First-principles data

Mg2Pb2SnS5 (R3m) by HSE06 => theoretical lowest direct band-gap energy E_dir 1.169 eV
Mo3Te5Se (R3) by HSE06 => theoretical lowest direct band-gap energy E_dir 0.813 eV
Hf2GeN4 (P-3m1) by evGW0@r2SCAN => theoretical lowest direct band-gap energy E_dir 1.416 eV
rock-salt MgSe (Fm-3m) by WC => theoretical lowest direct band-gap energy E_dir 2.467 eV; vs measured: MgSe (zincblende, F-43m): band gap = 4.0 eV
Cd3Zn2SeTe4 (R3m) by HSE06 => theoretical lowest direct band-gap energy E_dir 1.357 eV
ZrS2 (Pbca) by GW (G0W0 from r2SCAN) => theoretical lowest direct band-gap energy E_dir 1.843 eV
β-MoSi2 by evGW@r2SCAN => theoretical lowest direct band-gap energy E_dir 0.802 eV
CaPbO3 (R-3), fixed CaSnO3 cell by r2SCAN+rVV10 => theoretical lowest direct band-gap energy E_dir 2.707 eV
Cu2ZnGeSe2Te2 (Fmm2), fixed Cu2CdGeSe2Te2 cell by HISS (remark: doubtful) => theoretical lowest direct band-gap energy E_dir 0.592 eV
Na2O (P-3m1) by LDA => theoretical lowest direct band-gap energy E_dir 0.666 eV
SiGe (R-3m), biaxially strained by +2% in the (11-20) plane by HSE06 => theoretical lowest direct band-gap energy E_dir 1.241 eV
InAl3PAs3 (Pmm2) by HSE12s => theoretical lowest direct band-gap energy E_dir 1.980 eV